aminated m-HfO2(001) (3.8 μ-NH2 nm⁻², 3.8 μ-OH nm⁻²), surface Hf atom (bonded to 5 O and N, and to Cl of the adsorbate; 1.2 Å below the adsorbate-free surface's top heavy atom) beside reacted HCl (split into Cl (on Hf) and H (on O)), areal coverage of 0.95 per square nanometer by PBEsol ΔSCF on r2SCAN+rVV10 geometries (remark: its lab check passed, but had no case like this; the surface is metastable, as it has a lower form; its calibration, in a metal, may not carry over; other products may be lower; less sure for a transition metal in a compound) => Hf 4f7/2 binding energy (referenced to the vacuum level of the adsorbate-free surface, calibrated to one measured line) 20.58 eV